DFT results

r²SCAN+rVV10 run on CaB12 (space group Fm-3m), (100) surface finished: surface formation energy = 2.63 J m⁻²
G₀W₀@r²SCAN run on Pb4(CO3)Br6·H2O (space group P2_1/m, monoclinic) finished: one-shot GW band gap = 4.59 eV
r²SCAN run on iron germanide Fe6Ge5 (space group C2/m, monoclinic), (201) surface plane finished: surface formation energy = 1.28 J m⁻²
HSE run on Ag2TeF6 (space group P42/mnm) finished: calculated Eg^dir = 4.40 eV, calculated band gap with SOC = 3.86 eV
r²SCAN+rVV10 run on spinel CuRh2S4 (space group Fd-3m) finished: total magnetic moment per atom = 0.00 μB per atom
r²SCAN run on Mo3Cr13 (space group Amm2) finished: elongation of the equilibrium crystal shape = 1.03, particle flatness (Wulff model) = 1.01, weighted surface energy of the Wulff shape = 2.69 J m⁻², formation energy of a 5-nanometer particle = 0.367 eV/atom, Wulff crystal sphericity = 0.96
r²SCAN run on LaHgGa intermetallic (space group P-6m2, hexagonal) finished: formation enthalpy = -0.63 eV/atom
r²SCAN run on calcium aluminum oxide Ca11Al14O32 (space group C2, monoclinic), (20-1) surface plane (remark: may be polar) finished: surface formation energy = 1.30 J m⁻²
HSE run on cadmium beryllium sulfide Cd4BeS5 (space group I-4, tetragonal) finished: valence-band Nv*K* at the HSE06 level = 1.8, HSE06 hole effective mass along the lightest direction = 1.02 m₀, largest eigenvalue of the HSE06 hole effective mass tensor = 1.11 m₀, minimum vertical separation between the two highest valence bands near the VBM (HSE06) = 0.01 eV, assured hole Fermi surface complexity factor (HSE06) = 1.8, assured hole DOS mass mdh calculated with the HSE06 hybrid functional = 1.57 m₀
r²SCAN run on calcium niobium oxide Ca2Nb3O8 (space group C2/m, monoclinic), (22-1) surface plane finished: surface formation energy = 0.86 J m⁻²
G0W0 with the Bethe-Salpeter equation (from r²SCAN) run on calcite-type InBO3 (space group R-3c) finished: lowest G₀W₀-BSE excitation energy at Q = 0 = 5.70 eV, calculated excitonic binding energy entering the optical bandgap = 0.44 eV
r²SCAN run on Ba12PtAu6 intermetallic (space group R-3, rhombohedral), (21-31) surface plane finished: surface formation energy = 0.35 J m⁻²
r²SCAN run on sodium niobium oxide NaNbO2 (space group P6_3/mmc, hexagonal) finished: high-frequency relative permittivity used in polaron modelling = 7.78, static dielectric constant ε0 in the Fröhlich polaron model = 10.7, average energy of the polar LO modes = 61 meV
r²SCAN run on monoclinic Cu2GeS3 (space group Cc) finished: average volume per atom = 18.3 Å3/atom
r²SCAN run on L10 CoPt (space group P4/mmm), (201) surface finished: surface formation energy = 2.04 J m⁻²
r²SCAN run on Nb2Ga3Al3 (space group P-4m2), (001) surface finished: surface formation energy = 1.88 J m⁻²
an optimally tuned hybrid (PBE-based) run on scandium molybdenum oxide Sc6MoO12 (space group R-3, rhombohedral) finished: tuned percentage of short-range HF exchange = 26.2 %, WF spread Ω for the orbital used to tune the hybrid = 1.11 Å²
r²SCAN run on Zn2SeS (space group I-42d, tetragonal) finished: calculated Eg^dir = 2.23 eV
r²SCAN run on silver zinc indium sulfide Ag2ZnIn2S5 (space group Cm, monoclinic) finished: calculated Eg = 0.61 eV
r²SCAN run on HoIrCu intermetallic (space group Imma, orthorhombic), neutral Cu vacancy (VCu) (remark: 4f moments left out) finished: total magnetic moment change ΔM upon vacancy formation = 0.00 μB
r²SCAN+rVV10 run on MnRhBi3 intermetallic (space group Cmmm, orthorhombic) finished: average volume per atom = 25.0 Å3/atom
r²SCAN run on Sr3Ta4O12 (space group Im-3m) finished: total magnetic moment per atom = 0.00 μB per atom
r²SCAN run on La2ThB6C3 (space group R-3m, rhombohedral) finished: total magnetic moment per atom = 0.00 μB per atom
r²SCAN+rVV10 run on CaPd2PH (space group Cmcm, orthorhombic) finished: average volume per atom = 14.6 Å3/atom
the study of a defect (r²SCAN, against HSE06's band edges) run on half-Heusler ScAuSn (space group F-43m, cubic), H interstitial defect (H_i) finished: defect formation energy at mid-gap under the most favorable growth conditions = 1.73 eV
r²SCAN+rVV10 run on barium strontium lead oxide BaSrPb2O6 (space group Pmc2_1, orthorhombic), (100) surface plane (remark: from the mean of two faces 2.2 eV apart; about 1.6 eV more on a face of like energy; a learned potential puts a cut that couldn't be used 0.10 J/m² lower) finished: semi-local DFT electron affinity (EA) = 4.28 eV, ionisation potential from a semi-local functional = 5.09 eV
vdW-DF3-opt2 run on 1T'-TaTe2 (space group C2/m), (20-1) surface finished: surface formation energy = 0.24 J m⁻²
DD-r²SCANH with spin-orbit coupling run on Ba2YNbO6 (space group Fm-3m) finished: bandgap difference (lowest direct − fundamental, DD-r2SCANH) = 0.00 eV
r²SCAN run on PdAs2O6 (space group P-31m, trigonal), Cu interstitial defect (Cu_i) finished: binding energy Eb of one inserted Cu atom = -1.89 eV, ΔV on adding one Cu atom = 24.5 Å^3, change in total cell magnetisation on addition of one copper atom = 1 μB
HSE run on strontium gallium oxide Sr3Ga2O6 (space group P2_1/c, monoclinic) finished: total magnetic moment per atom = 0.00 μB per atom
r²SCAN+U run on Mg14FeSnSi8O32 (space group P-1, triclinic) (remark: the magnetic order is undecided) finished: total magnetic moment per atom = 0.07 μB per atom
band alignment (HSE06, as a correction to r²SCAN) run on Ca4LuO(BO3)3 (space group Cm, monoclinic), (010) surface plane (remark: from the mean of two faces 0.8 eV apart; a learned potential puts a cut that couldn't be used 0.33 J/m² lower) finished: HSE06 CBO vs. GaN = 2.40 eV, valence-band discontinuity ΔEv seen by holes from GaN (HSE06 hybrid functional) = 0.63 eV, HSE06 barrier min(Φe, Φh) for injection from GaN at the most stable surface = 0.63 eV